wurtzite ZnO (space group P63mc), Ag on Zn's site next to S on O's site, charge 0, spin 1/2, about C3v symmetry, nucleus: Zn with 4 O at 1.97 to 2.02 Å, 4.69 Å from the atom with the most spin; HSE; eQV_zz/h (⁶⁷Zn): 6.74 MHz; quadrupolar asymmetry parameter η_Q: 0.00; Voronoi spin population of the atom: 0.004 electrons; s-orbital spin population in the atom's PAW sphere: 0.001 electrons; net p-electron spin within the atom's projector augmented-wave sphere: 0.002 electrons; d-projected spin magnetization within the atom's PAW sphere: 0.001 electrons